DFT results

MoO(C<sub>2</sub>H<sub>5</sub>)Cl<sub>2</sub> adsorbate on Mo(110)
functional: rev-vdW-DF2
Mo-H bond length within the adsorbate: 2.17 Å
longest Mo-Cl bond length within the adsorbate: 2.81 Å
Mo-O bond length within the adsorbate: 2.14 Å